polar orthorhombic Hf0.5Zr0.5O2 containing Si on 3.12% of cation sites and uncompensated V_O on 1.56% of O sites, σ = 0, Zr16Hf15SiO63 SQS (one configuration), homogeneous P reversal through Pbcm, O anions traversing the metal planes by r2SCAN (remark: the same calculation in r2SCAN+rVV10 missed its lab check; real films switch at far lower fields) → intrinsic Ec from the steepest slope of the path (forward) 15.4 MV/cm, ideal coercive field from the steepest point of the switching energy profile, backward 15.8 MV/cm
volume diffusion of Ge in fcc Al by r2SCAN (remark: this method missed its lab check) → activation enthalpy of diffusion, including any defect formation enthalpy 1.37 eV
O vacancy in the near-interface region of a SiO2/Si3N4 heterostructure, 2.7 Å deep in a-SiO2 from interface 1, bonded to 2 Si, for EF at the valence band edge of a-Si3N4 and O2 molecules as the reservoir by r2SCAN (remark: one site in one model; not checked against measurements) → ΔEf, charge state +2 6.04 eV, ΔEf, charge state +1 6.14 eV, ΔEf, charge state 0 6.57 eV, ΔEf, charge state -1 9.55 eV
gaseous GeCl3N(CH3)2 by ωB97X-D3(BJ) → magnitude of the dipole moment 2.66 D
amorphous In-Zn-O with In:Zn = 2:1, O atom (bonded to 2 In and 1 Zn; 3.89 Å from the defect) at interstitial H (charge +1; as a hydroxyl; nearest metals In at 2.6 Å, Zn at 2.6 Å, In at 2.7 Å, In at 3.1 Å and In at 3.2 Å) by r2SCAN (remark: not checked against measurements; a learned potential made the glass; includes a lasting rearrangement of the glass; without the cell's charged background, about 0.2 eV higher per unit of positive charge; with the core hole its sign may differ) → O 1s binding energy shift in the initial-state approximation, relative to the O mean in the pristine film 0.25 eV, O 1s BE shift (initial state only, same atom, defective minus pristine) 0.10 eV
amorphous Ga-Zn-O with Ga:Zn = 1:1, Ga atom (bonded to 4 O at 1.82 to 1.89 Å) (the 2nd highest in coupling of 3 such), quenched structure 1, no defects by r2SCAN (remark: such values missed their lab check; a learned potential made the glass) → ⁷¹Ga quadrupole coupling C_Q (eQV_zz/h) -15.3 MHz, EFG asymmetry parameter η 0.09
fluorinated α-Al2O3(0001) with 10.2 F/nm², ligand transfer F* + SiHCl(CH3)2 → Cl* + SiHF(CH3)2, which hands Cl to a top Al atom (originally bonded to 2 O and 2 F), 1.37 nm² supercell by RPBE//r2SCAN+rVV10 (remark: r2SCAN+rVV10 missed its lab check on barriers; the starting site has a lower form) → intrinsic activation energy (relative to the adsorbed reactant) 0.50 eV, transition-state energy relative to the separated reactants 0.64 eV, reverse barrier from the adsorbed products 0.44 eV, overall energy barrier, desorption included (largest energy rise from any state to any later state) 0.64 eV
O adatom on Mo(110) precovered with 1.7 (CH3)3CN per nm², supercell area of 1.75 nm² by rev-vdW-DF2 (remark: this method missed its lab check on clean surfaces; the clean surface's cell may differ in width) → coverage-induced change in adsorption energy from the clean surface (positive if weaker) -0.07 eV
cubic Y2O3 (Ia-3), palladium interstitial, dopant-favourable growth limit, μ_Pd − μ_Pd(elemental) = 0 eV by r2SCAN with HSE06 band edges (remark: a lower state may be missing; not checked against measurements) → E_f(q = -4, EF = E_VBM) 24.91 eV, formation energy (EF = Eg/2) 3.66 eV
HfCl4⁺ + CO dissociation channel of isolated HfCl4(CO)⁺ by ωB97M-V//ωB97X-D3(BJ) (remark: not checked against measurements) → 0 K dissociation energy 1.02 eV
Cu (Fm-3m), C migration by the interstitial mechanism, at the highest saddle for diffusion in three dimensions, C next to 6 Cu by r2SCAN → Bader charge on C -0.86 e, carbon atomic volume V from Bader partitioning 8.6 Å^3
the aqueous reaction H2O2 + SiH2(OH)(SbH2) → H2O + SiH2(OH)(OSbH2), undissociated molecules at 1 mol/L in pure water, no explicit solvent by LC-ωPBE-D3(BJ)/SMD//B3LYP-D4 (remark: checked against only a few measurements) → G(products) − G(reactants) at 25 °C -417.1 kJ mol⁻¹